Calculated properties

Calculations on a surface Ta atom (bonded to 10 Ta, and to O of the adsorbate; 0.1 Å above the adsorbate-free surface's top heavy atom; one of 2 alike) beside the adsorbed product of the step OMe* → H2C=O* + H* (earlier: OMe is adsorbed alone) on bare (110)-oriented tantalum surface (adsorption density 0.81 nm⁻²) with r2SCAN+rVV10 (remark: the product may have lower forms) yield a shortest bond length Ta-Ta of 2.81 Å, a longest bond length Ta-Ta of 3.45 Å and a bond length Ta-O (to the adsorbate) of 2.08 Å.